DFT results

[r2SCAN+rVV10] hydrogenated a-SiC containing 42 atom % H (Si₄₀C₄₄H₆₀ supercell), reaction Si-CH3 + CH3OH → Si-OCH3 + CH4 of one molecule with one Si-CH3 bond, at one 1.86 Å bond picked as typical, with the attacked Si bonded to 4 C, and the leaving C to 3 H and 1 Si at angles of 107°, 113° and 114° to the bond (remark: the glass is a bond-switching model): ZPVE contribution to the reactant-complex energy (w.r.t. the infinitely separated molecule and glass) = 0.09 eV, zero-point energy correction to the transition-state energy relative to the free gas and the empty glass = -0.01 eV, ZPVE correction to the reaction energy (free molecule and guest-free glass as reactants, by-product released to the gas phase) = 0.00 eV
[r2SCAN+rVV10] As₂Se₃ glass, reaction As-Se + HF → As-F + H-Se of one molecule with one As-Se bond, at one 2.43 Å bond picked for a low product, with the attacked As bonded to 3 Se, and the leaving Se to 2 As at an angle of 88° to the bond (remark: a learned potential made the glass): ZPVE contribution to the reactant-complex energy (w.r.t. the infinitely separated molecule and glass) = 0.04 eV, ZPE correction to the reaction energy (from the gas-phase molecule and pristine glass) = -0.01 eV